DFT results

According to r2SCAN, tetragonal CsGe₄Li₁₂Na₃O₁₆ (I4/m, tetragonal) has a modulus of rigidity of 37 GPa and a Young's modulus (Y) of 95 GPa.
At the HSE06 level, 9R-Si shows a calculated band gap E_g of 1.05 eV. As measured, Si (adamantine, Fd-3m) has a band gap of 1.12 eV (300 K).
According to r2SCAN, a (010)-oriented surface of monoclinic Al₂CoGaO₆ (Pc, monoclinic) (non-spin-polarized) has a surface energy γ of 2.00 J/m2.
At the r2SCAN level, monoclinic Nb₂₉S₄Se₆ (C2/m, monoclinic) shows an elongation of the Wulff shape of 1.09, a Wulff shape flatness of 3.85, a Wulff area ratio A_{hkl}/A_total for the dominant form of 63 %, an area-weighted mean surface energy from the Wulff construction of 0.77 J/m2, a formation energy at a particle size of 5 nm of -0.357 eV/atom and a sphericity of the Wulff shape of 0.66.
At the r2SCAN level, a (112̄2)-oriented surface of hexagonal NiP (P6₃/mmc, hexagonal) (non-spin-polarized) shows an E_vac − E_F of 5.09 eV.
At the r²SCAN+D4 level, triclinic As₄S₃₀ (P1, triclinic) shows an average volume per atom of 27.7 Å3/atom.
According to r2SCAN, monoclinic LuSi₂Th (C2/c, monoclinic) has a volumetric mass density of 8.61 g/cm³, a formation energy with respect to competing phases of 69 meV per atom, a cohesive energy per atom of 5.62 eV/atom and a DOS(E_F) of 0.60 per eV per atom.
At the HSE06 level, tetragonal Cs₂N₄NbTa (I4̄, tetragonal) shows a calculated direct band gap of 2.96 eV and a bandgap calculated with spin–orbit coupling (SOC) of 2.87 eV.